First-principles data

1. Zr2Ir2Au [P4/mbm]: r2SCAN real part of the dielectric function at 633 nm 3.2, Im(ε) at 633 nm 20
2. orthorhombic AcAsO [Cmcm]: r2SCAN electric field gradient V$_{zz}$ at Ac 18.9 ×10²¹ V/m², η of the EFG at Ac 0.26, electric field gradient V$_{zz}$ at As 23.2 ×10²¹ V/m², η of the EFG at As 0.03, magnitude of C$_{Q}$(As) 174 MHz, highest pure quadrupole resonance frequency of arsenic 87.2 MHz
3. tetragonal Y$_{2}$ScSn$_{2}$ [P4/mbm]: r2SCAN g(E$_{F}$) 0.75 per eV per atom
4. monoclinic CsKNi(CN)$_{4}$ [C2/c]: r2SCAN enthalpy of formation -0.21 eV/atom
5. orthorhombic Y$_{2}$AgSe [Cmcm]: r2SCAN (remark: metallic, and in good metals electrons carry most of the heat) B/G 2.32, longitudinal speed of sound 4.40 km/s, transverse wave speed c$_{T}$ 2.30 km/s, mean sound velocity v$_{m}$ 2.57 km/s, Debye temp. 264 K, amorphous limit of the lattice thermal conductivity 0.59 W/mK
6. tetragonal Ba$_{3}$SrS$_{4}$ [P4/mmm]: r²SCAN+rVV10 average Ba Bader charge 1.45 e, average Sr Bader charge 1.55 e, average S Bader charge -1.48 e
7. monoclinic CrNbSe$_{5}$ [P2$_{1}$/m]: r²SCAN+rVV10 stiffness matrix element C$_{46}$ -8.3 GPa
8. monoclinic LiYAs$_{2}$O$_{7}$ [C2]: r2SCAN distance between the nearest arsenic and oxygen atoms 1.66 Å, distance between the nearest yttrium and oxygen atoms 2.19 Å, distance between the nearest lithium and oxygen atoms 2.20 Å
9. orthorhombic VMo$_{2}$Ir$_{3}$ [Pmmm]: r2SCAN average interband dielectric loss factor ε″ over the 800–2500 nm band 35
10. monoclinic SrNiF$_{4}$ [P2$_{1}$/c]: r²SCAN+U average volume per atom 13.6 Å³ per atom
11. tetragonal Ti$_{5}$Ni$_{4}$P$_{4}$ [I4/m]: r2SCAN electric field gradient V$_{zz}$ at Ni 2.66 ×10²¹ V/m², η of the EFG at Ni 0.08, magnitude of C$_{Q}$(Ni) 10.4 MHz, highest pure quadrupole resonance frequency of nickel 5.21 MHz, electric field gradient V$_{zz}$ at P 0.75 ×10²¹ V/m², η of the EFG at P 0.20
12. Au6Zn5Al [C2/m]: r2SCAN unscreened Drude plasma energy 8.54 eV, lowest of the three principal unscreened plasma energies 8.21 eV, negative of the ratio of the real to the imaginary part of the permittivity at 633 nm 0.70, solar absorptance α$_{s}$ (opaque) 21 %, luminous transmittance T$_{lum}$ for a 10 nm thin film 20 %, energy width ΔE of the hyperbolic window 0.00 eV